When the formation of the MnBr2⁺/O⁻ ion pair in electron collisions with free MnOBr2 molecules is calculated with ωB97M-V//ωB97X-D3(BJ) (remark: not checked against measurements; unsure, as CCSD(T) disagrees; spin-contaminated), the thermochemical onset at 0 K is 10.93 eV.

We ran PBE0-D3(BJ)//ωB97X-D3(BJ) on the gas-phase dissociative ionization e⁻ + SnMeEt → SnMe⁺ + C2H5 + 2 e⁻ (remark: not checked against measurements) and found that its thermochemical onset at 0 K is 8.86 eV.